Calculated properties

- Mo3 O15 Te2 (space group Cc): r²SCAN net magnetic moment 0.00 μB/atom